{"formula": "O transport along the (10-12)/[1-210] symmetric tilt grain boundary in hexagonal close-packed Ti", "xc": "RPBE", "remark": "the same calculation in r2SCAN missed its lab check; not relaxed in its magnetic state", "relative energy of interstitial O, referenced to the most stable O state there [eV]": 0.00}